DFT results

[GGA-PBEsol] rhombohedral BaSrZn2 (space group R3m), Ba-site La (La(Ba)), 1-in-7 replacement: D(E) averaged from about 0.4 eV below to about 0.4 eV above EF = 0.987 states/eV per atom